Calculated properties

With the study of doping limits (r²SCAN+rVV10, against HSE06's band edges), we obtain for In2SnSe (space group I-42d) a p-type doping limit above the valence-band top of 0.12 eV.
Calculations on V2Cr2C3 (space group C2/m) (partner: Ag(001), face: (3 1 -1)) with r²SCAN yield a work of adhesion to Ag(001) by r2SCAN of 1.74 J/m², a wetting ratio with Ag(001) by r2SCAN of 0.87 and an energy of the interface with Ag(001) by r2SCAN of 0.99 J/m².